We ran DD-PBE0 on HSE06 geometries on interstitial Y (Yᵢ) in Si (charge +1, spin 1, about C3v symmetry, nucleus: Si with 4 Si at 2.35 to 2.36 Å, 5.99 Å from the atom with the most spin, mean of 3 alike) (remark: the ground state is unsure) and found that its Voronoi spin population of the atom is 0.007 electrons.